Simulation summary

Calculations on nitrogen incorporated in place of oxygen in an amorphous Ga-Zn-O network (Ga-to-Zn ratio of 2 to 1) (O site, original bond lengths Ga–O 1.94 Å, Zn–O 1.97 Å, Zn–O 1.98 Å, Ga–O 2.13 Å) with HISS (remark: a learned potential made the glass; not checked against measurements, and a related check on crystals missed; one site in one model) yield a reaction energy ΔE for V_O (charge 0) + ½N<sub>2</sub> → filled site (charge -1) with E<sub>F</sub> at the conduction band minimum (negative if favourable) of -1.87 eV and a reaction energy ΔE for V_O (charge +2) + ½N<sub>2</sub> → filled site (charge -1) with E<sub>F</sub> at the conduction band minimum (negative if favourable) of -3.24 eV.
With RPBE//r2SCAN+rVV10, we obtain for the removal of one surface atom as HfBr4(g) on otherwise bare amorphous HfO<sub>2</sub> slab carrying 10.0 adsorbed HBr per nm² (lateral cell area of 1.20 nm²) (remark: not checked against measurements; a rebuilt layer, which a real surface needn't reach; an upper bound; one patch of a glass that a learned potential made) an E<sub>rem</sub>, lowest value among the sites found, any ligands sourced from the surface of -0.12 eV.
Calculations on heavily tellurium-doped 3C-SiC (F-43m) with 1.56% silicon-site substitution (7.6×10²⁰ cm⁻³) (periodic charge-neutral doping, pristine r2SCAN lattice constants, SOC not included) with HSE06 on r2SCAN geometries (remark: not checked against measurements) yield an ε<sub>F</sub> − ε<sub>c</sub> for rigid undoped-host bands at matched electron concentration of 0.658 eV and a N(E<sub>F</sub>) of the undoped host with rigid bands filled to the same electron concentration of 3.9e+21 per eV per cm³.
With rev-vdW-DF2, we obtain for Al_S in free-standing monolayer 2H-WS<sub>2</sub> a stable charge state at midgap Fermi level of 0.00 e.
Calculations on CH3I adsorbed on Si-terminated hexagonal MoSi2(10-11) with r2SCAN+rVV10//rev-vdW-DF2 (remark: the same calculation in rev-vdW-DF2 missed its lab check on binding energies) yield a harmonic-oscillator adsorption free energy at 10 Pa, 200 °C of 0.57 eV, a harmonic-oscillator adsorption free energy at 10 Pa, 300 °C of 0.79 eV and a harmonic-oscillator adsorption free energy at 10 Pa, 400 °C of 1.00 eV.
With r2SCAN ΔSCF on HSE06 geometries, we obtain for a Si atom (bonded to 1 H at 1.75 Å and 3 C at 1.82 to 1.86 Å; bonded to the added H; 6.0 Å into the 4H-SiC from the interface at the Si face (0001) of 4H-SiC) at interstitial H (charge +1; 4.5 Å into the 4H-SiC from the interface at the Si face (0001) of 4H-SiC) in a stack of nitrided SiO2 on the polar faces of 4H-SiC (remark: atoms' shifts narrowly missed their lab check; one small model of the interface; the frozen core made Si's shifts 12% too large in test molecules) a ΔE<sub>B</sub>(Si 2p) relative to the mean E<sub>B</sub> inside the 4H-SiC without the defect of 1.11 eV.
With RPBE//r2SCAN+rVV10, we obtain for gaseous GaF(CH3)2 (remark: only r2SCAN+rVV10 has a lab check's verdict) a ΔE<sub>dim</sub> per dimer, negative when the dimer is bound of -1.07 eV.
Calculations on interstitial N at the Si-terminated CoSi<sub>2</sub>(111)/Si-terminated 3C-SiC(111) coincidence interface (areal solute density 1/1.10 nm⁻², commensurate 9:13 surface cells, θ = 13.9°, ε(SiC) = 1.5%, 1.5%) with RPBE (remark: the same calculation in r2SCAN missed its lab check; an idealized interface, with no sites tried inside the SiC; includes a transfer of charge that parted faces wouldn't have) yield a ΔW<sub>sep</sub> per solute atom (Rice-Wang), solute on the SiC fracture surface, negative for embrittlement of -0.78 eV.
Calculations on the dissociation of adsorbed SiO into adsorbed O and Si on Rh(211) with RPBE//rev-vdW-DF2 (remark: not checked against measurements) yield a reaction energy with each species adsorbed separately of 0.24 eV.
Calculations on Mo-doped polar orthorhombic (Pca2_1) HfO<sub>2</sub> with Mo on 6.25% of the cation sites and compensating vacancies on 3.12% of the cation sites (zero stress, one Hf<sub>29</sub>Mo<sub>2</sub>O<sub>64</sub> SQS supercell, coherent switching path through the t-phase) with r2SCAN+rVV10 (remark: not checked against measurements; the tetragonal structure is distorted) yield a polarization switching barrier of 64.5 meV per formula unit, an E<sub>reversed</sub> − E<sub>initial</sub> (dopants fixed in place) of 5.2 meV per formula unit and a spontaneous polarisation along c, taken as half the switched charge of 54.0 μC cm⁻².
With r2SCAN meta-GGA, we obtain for a Zn atom (bonded to 4 O; 3.71 Å from the defect) at an O vacancy holding one H (charge +1; as H on metal; the missing O was bonded to 4 In; nearest metals In at 2.1 Å, In at 2.2 Å, In at 2.6 Å, In at 3.0 Å and In at 3.5 Å) in amorphous In-Zn-O with In:Zn = 2:1 (remark: not checked against measurements; a learned potential made the glass; without the cell's charged background, about 0.2 eV higher per unit of positive charge; with the core hole its sign may differ) a Zn 1s XPS binding energy shift (initial-state approximation) referenced to the mean of all Zn sites in the defect-free film of -0.16 eV and a ΔE<sub>B</sub>(Zn 1s, initial state) with respect to the same site in the defect-free cell of 0.04 eV.
With LAK on r2SCAN geometries, we obtain for a Ga atom (bonded to 4 O; 3.37 Å from the defect) at an O vacancy holding one H (charge +1; as H on metal; the missing O was bonded to 1 Ga and 2 Zn; nearest metals Ga at 1.9 Å, Zn at 2.0 Å, Zn at 2.8 Å, Zn at 3.0 Å and Zn at 3.3 Å) in amorphous In-Ga-Zn oxide (In:Ga:Zn = 2:1:1) (remark: such values missed their lab check; a learned potential made the glass) a NQCC C_Q for Ga-71 of 10.3 MHz.
With HSE06 hybrid DFT, we obtain for an extra Cl atom at an interstitial site inside free-standing monolayer BiOCl (remark: the same atoms are lower as another defect; not checked against measurements) an E<sub>form</sub> (neutral, from Cl<sub>2</sub> gas) of 4.60 eV.
With RPBE ΔSCF on r2SCAN+rVV10 geometries, we obtain for a surface Al atom (bonded to 6 Ru and 3 Al, and to C and Co of the adsorbate; 0.1 Å below the adsorbate-free surface's top heavy atom) beside intact adsorbed dicobalt hexacarbonyl tert-butylacetylene on bare, unpassivated (110) RuAl (adsorbed at an areal density of 1.00/nm²) (remark: its lab check passed, but had no case like this; at best metastable, as a reacted form is lower) a XPS chemical shift of Al 2p3/2 from the substrate component of 0.39 eV.
With DD-RSH-CAM, we obtain for substitutional vanadium on the aluminum site in monoclinic Al<sub>7</sub>BN<sub>8</sub> [Cm] (atomically ordered alloy, substitution at the 4b Wyckoff site, 4 neighbouring N atoms, average site–N distance 1.90 Å) (remark: less sure for a partly filled d or f shell; the carriers may be the host's own; a charge may not be stable; this method missed its lab check) a (-/2-) CTL above the VBM of 5.44 eV and a (-/2-) CTL below the CBM of 0.48 eV.
With HSE06 on r2SCAN+rVV10 geometries, we obtain for Ge-alloyed polar Pca2₁ ZrO<sub>2</sub> with Ge on 6.25% of cation sites ((111) film with ε<sub>xx</sub> = ε<sub>yy</sub> = +1% in the film plane, one Zr<sub>30</sub>Ge<sub>2</sub>O<sub>64</sub> SQS supercell, all polar units switched together via the tetragonal phase) (remark: not checked against measurements) a polarization switching barrier of 17.5 meV per formula unit.